Calculated properties

formula & symmetry & system & theory & remark & result \\
\hline
AuCuLa6 & I4/mmm, No. 139 & - & r²SCAN & - & Cu-site Vzz -1.92 ×10²¹ V/m²; magnitude of the Cu quadrupole coupling constant 10.2 MHz; Cu NQR frequency ν_NQR (highest line) 5.11 MHz; Au-site Vzz -5.82 ×10²¹ V/m²; EFG asymmetry parameter η at the Au site 0.00 \\
Ag2NCl3 & C2/m, No. 12 & - & r²SCAN+rVV10 shifted to the HSE06 gap & - & refractive index at 589 nm 0.80 \\
BiVO8Se2 & P2_1/c, No. 14 & with r2SCAN cell and atomic positions & G0W0 from r²SCAN & - & calculated minimum direct band gap 4.26 eV \\
MoTe2 & P21/m & - & r²SCAN + spin-orbit coupling & The undoped crystal's own electrons and holes change the coefficient by 10 μV/K or more up to 10²⁰ per cm³ at 300 K, up to 10²¹ at 600 K and up to 10²¹ at 900 K, and the second set's often at heavier doping and lower temperature too. Those values, of which some even have their sign reversed, hang on the overlap, and on giving electrons and holes the same relaxation time. r2SCAN can close a real gap & Seebeck coefficient α at 900 K without doping -3 μV/K \\
I41md NbP(001) on P-421m BaTe3(100) & - & - & r²SCAN+rVV10 & this method failed a lab check: work of separation & ideal work of separation (W_sep) 1.69 J/m² \\
Pnma Ni2Ge(100) on C2/c BiVO4(010) & - & - & r²SCAN+rVV10 with HSE06 band edges & this method failed a lab check: a barrier's change between two metals on one substrate & n-type Schottky barrier 0.23 eV \\
FeBiO3 & Pm, No. 6 & - & r²SCAN + spin-orbit coupling & - & anisotropy constant K 0.080 MJ/m³; MAE 0.034 meV per magnetic atom \\
IrRhCrW & Pmmm, No. 47 & 193Ir Mössbauer effect & r²SCAN & - & Ir quadrupole splitting -0.55 mm/s; Ir-site Vzz -3.51 ×10²¹ V/m²; EFG asymmetry parameter η at the Ir site 0.30 \\